r²SCAN predicts that an O atom (bonded to 3 In and 1 Ga; 3.23 Å from the defect) at an O vacancy (charge 0; the missing O was bonded to 2 Ga and 1 Zn; nearest metals Zn at 1.5 Å, Ga at 1.5 Å, Ga at 2.6 Å, In at 3.3 Å and In at 3.8 Å) in reduced-density amorphous InGaZnO4 (ρ = 5.24 g cm⁻³) (remark: not checked against measurements; a learned potential made the glass; includes a lasting rearrangement of the glass; with the core hole its sign may differ) has an initial-state O 1s core-level shift (CLS) from the mean O binding energy in the defect-free film of -0.02 eV and an initial-state ΔBE(O 1s) vs. the same atom without the defect of 0.01 eV.